Calculated properties

CaLaIr4AsP3 (Imm2) | r²SCAN | mean separation ⟨d⟩ between arsenic and its 4 closest neighbors 2.521 Å
(100) tetragonal TiSc4As5 surface (I4/m, No. 87), film thickness 8.4 Å | r²SCAN | WF 4.01 eV
orthorhombic AlZr3N (Cmcm, No. 63), Ti-for-Zr substitution (14-fold site), substituted fraction x = 1/18 | r2SCAN+SOC | N(E) within ~0.4 eV of EF 0.566 states/eV per atom
tetragonal PdPt3Co4 (P4/mmm, No. 123) | MACE-MPA-0 (machine-learned potential) | bulk modulus K 219 GPa
CoPS (Pmn21) | r²SCAN | volume per atom 13.4 Å3/atom
triclinic In2SbAsS6Se2 (P1, No. 1) | r²SCAN (remark: doubtful: two programs disagree under PBEsol) | electron effective mass m* 0.94 m0
(10-10) hexagonal Ga3Pd2PtMg3 surface (P-62m, No. 189), film thickness 12.0 Å | GGA-PBEsol | WF 4.06 eV
LaPt2Zn4 (P42/mnm) | r²SCAN | N(E) within ~0.4 eV of EF 0.365 states/eV per atom
Ta7Nb (I4/mmm), (100) surface, 4.6 Å film | HSE06 | WF 4.68 eV
(110) tetragonal AlAu2Ti surface (P4/mmm, No. 123), film thickness 4.3 Å | r²SCAN | surface energy σ 1.16 J m-2
(11-20) hexagonal CuAuZr surface (P-6m2, No. 187), film thickness 8.9 Å | GGA-PBEsol | N(E) within ~0.2 eV of EF 0.975 states/eV per atom
trigonal ordered InTe0.5Se0.5 (P3m1, No. 156), neutral In vacancy (site 3 of 4), pure-element reservoirs, 32-atom supercell | r2SCAN+D3(BJ) | defect formation energy 2.34 eV
orthorhombic Al2CoPt5Pd (Fmm2, No. 42) | PET-OMat-S (machine-learned potential) | bulk modulus K 192 GPa
tetragonal IrRuLaP2 (P4/nmm, No. 129), neutral Ru vacancy, cell size N_atoms = 30 | r²SCAN | average outward displacement of the defect's nearest neighbors 0.088 Å | maximum host-atom displacement 0.101 Å
cubic SnTi3H (Pm-3m, No. 221), neutral H vacancy, pure-element reservoirs, 35-atom supercell | BEEF-vdW (remark: doubtful: it includes the strain energy of another functional's geometry) | defect formation energy 0.74 eV
Ba4Cu2Au (C2/m) | PET-OMat-S (machine-learned potential) | Debye characteristic temperature from elastic data 117.2 K
rhombohedral Y8As4PSe3 (R-3m, No. 166), neutral As-on-Se antisite defect, cell size N_atoms = 32 | HSE06 | N(E) within ~0.4 eV of EF 0.226 states/eV per atom
RuPt4NiGe4 (Amm2), neutral Ge vacancy (next to 1 Ni and 6 Pt), 30-atom cell | r2SCAN+rVV10 | N(E) within ~0.4 eV of EF 0.413 states/eV per atom
MoTa, (001) thin film, film thickness ~11 Å, {110}-oriented with respect to the parent cubic axes, W in place of the outermost Ta | GGA-PBEsol | WF 4.69 eV
(010) monoclinic Ag2Te2S surface (C2/m, No. 12), film thickness 6.4 Å | GGA-PBEsol | WF 4.92 eV
SrHOI (Pnma), (110) surface, 9.2 Å film | HSE06 | IP 6.47 eV
orthorhombic Ni8Co4Fe3Mn (Pmm2, No. 25), Al-for-Ni substitution (site 6 of 8), Al doping level: 12.5% | r²SCAN (remark: doubtful: it relaxed to a cell whose proportions differ from the given one's by over 8%) | N(E) within ~0.4 eV of EF 0.575 states/eV per atom | near-EF spin polarization -46.64 % | M_tot per cell 23.44 μ_B | maximum site-projected spin moment 3.616 μ_B
rhombohedral ordered In0.25Al0.75P (R3m, No. 160), Cd-for-In substitution, substituted fraction x = 1/4 | r²SCAN | substitutional energy 1.07 eV
orthorhombic FeY4Ge8 (Pmm2, No. 25), Si-for-Ge substitution (site 1 of 8), substituted fraction x = 1/16 | GGA-PBEsol | substitutional energy 0.31 eV